TbHO2 (P21/m), (010) surface, 3.6 Å film
functional: PBEsol
maximum atom-resolved spin moment: 5.798 μB

triclinic ReMg15P8N24 (P1)
functional: PBEsol
maximum atom-resolved spin moment: 1.361 μB

monoclinic MoSrGeO5 (C2/c)
functional: r²SCAN+D3(BJ)
maximum atom-resolved spin moment: 1.201 μB

ilmenite nickel titanium trioxide (R-3), Bi dopant on a Ti site (Bi_Ti), 1 in every 8 substituted
functional: r2SCAN
remark: not the ground state
maximum atom-resolved spin moment: 1.673 μB

Mn4Co3Ni (I4/mmm), (100) surface, 10.0 Å film
functional: HSE12
maximum atom-resolved spin moment: 4.027 μB

monoclinic Sn4MoS10 (C2/m), sheet, 1-layer
functional: HISS
maximum atom-resolved spin moment: 1.550 μB

monoclinic Al4GaIn3As8 (Pm), neutral Al vacancy defect (v_Al) (site 1 of 4), periodic cell with 32 atoms
functional: PBEsol+SOC
maximum atom-resolved spin moment: 0.219 μB
magnitude of the largest atomic orbital magnetic moment: 0.003 μB

Nb3ReSe8 (Cm)
functional: r²SCAN+D3(BJ)
maximum atom-resolved spin moment: 0.537 μB

Ba3InSe4Cl (I4/mcm), neutral Cl vacancy, 36-atom cell
functional: r²SCAN+rVV10
maximum atom-resolved spin moment: 0.032 μB

hexagonal TbH3O3 (P63/m), (0001) surface, 7.0 Å film
functional: PBEsol
maximum atom-resolved spin moment: 5.872 μB

tetragonal CmSe2 (P4/nmm), As dopant on a Se site (As_Se) (8-fold site), 1 in every 16 substituted
functional: HSE06
maximum atom-resolved spin moment: 6.823 μB

tetragonal Cu4Ni5 (I4/mmm)
functional: PBEsol
remark: doubtful
maximum atom-resolved spin moment: 0.122 μB

(11-20) rhombohedral CoVSi surface (R-3m), 7.5 Å thin film
functional: r2SCAN
remark: doubtful
maximum atom-resolved spin moment: 2.089 μB

(11-20) rhombohedral NiPdF6 surface (R-3), 4.9 Å thin film
functional: HSE06
maximum atom-resolved spin moment: 1.763 μB

(001) orthorhombic VAl2O5 surface (Cmcm), 9.6 Å thin film
functional: HSE06
maximum atom-resolved spin moment: 0.792 μB

NbVI6 (P-31m)
functional: PBE0
maximum atom-resolved spin moment: 2.549 μB